{"formula": "AlF3 adsorbed on Al-terminated Al3Ta(110) precovered with 8.6 C per nm²", "case": "1.4 nm² cell", "xc": "rev-vdW-DF2", "remark": "the surface itself rearranges; the layer rearranges into a lower form than its reference; the layer has a lower arrangement that the search missed; may include a further rebuilding of the surface", "work function change on adsorption [eV]": 0.43, "highest harmonic wavenumber of the adsorbate [cm-1]": 825}
{"formula": "Ti(0001) with adsorbed RuO4 and no other surface species or termination layer", "case": "0.84 intact molecules per nm²", "xc": "r2SCAN+rVV10", "remark": "partly dissociated, with a bond stretched by over 18%; the slab's magnetism is unchecked; the slab's magnetism is probably much exaggerated; at best metastable, as a reacted form is lower in r2SCAN+rVV10", "work function change on adsorption [eV]": 0.52, "magnitude of the adsorbate's Hirshfeld spin moment [μB]": 0.07}